Q: What does HISS give for tetragonal CoCaGe (space group P4/nmm, tetragonal) (external pressure of 6 GPa)?
A: The computed bandgap energy is 0.00 eV.

Q: What does HSEsol give for cubic AuCo4Ta (space group F-43m, cubic) (magnetic ordering: ferromagnetic)?
A: The computed bandgap energy is 0.00 eV.

Task: estimate the r²SCAN result for Y2MnNi4As3 (space group P-4m2) (on the lattice of Y2MnNi4P3).
Answer: computed bandgap energy 0.00 eV

Q: What does PBEsol0 give for Sc2In2N3F3 (space group C2)?
A: The computed bandgap energy is 3.55 eV.

Q: What does LDA give for rhombohedral Cd4GeTe5 (space group R-3m, rhombohedral) (lattice parameters set to Cd4SnTe5 values)?
A: The computed bandgap energy is 0.00 eV.

Task: estimate the HSE06 result for tetragonal Cr3Pb2As2O2 (space group I-4m2, tetragonal).
Answer: computed bandgap energy 0.00 eV

Q: What does HSE06 give for orthorhombic ZrHfSr2F12 (space group C222, orthorhombic)?
A: The computed bandgap energy is 8.88 eV.

Task: estimate the rVV10 result for monoclinic C6H10Se6 (space group C2, monoclinic) (external pressure of 6 GPa).
Answer: computed bandgap energy 0.69 eV

Q: What does HSE06 give for orthorhombic Al2CoPt2MnTi2 (space group C222, orthorhombic) (C222 site ordering)?
A: The computed bandgap energy is 0.00 eV.

Task: estimate the r²SCAN result for orthorhombic Sn4Pd (space group Ccce, orthorhombic).
Answer: computed bandgap energy 0.00 eV

Task: estimate the PBE0 result for NaAuH2S2 (space group Pm) (on the lattice of NaAgH2S2).
Answer: computed bandgap energy 2.68 eV

Task: estimate the PBEsol result for CaAs (space group P-62m) (+1% uniaxial strain along [0001], other dimensions held).
Answer: computed bandgap energy 0.00 eV